MACE-MPA-0 (machine-learned potential) predicts that In2AlGaO6 in R3 (remark: doubtful: the cell and its end members may not have kept one structure) has a mixing energy relative to InAlO3 and InGaO3 in the R32 structure of -1.652 meV atom⁻¹.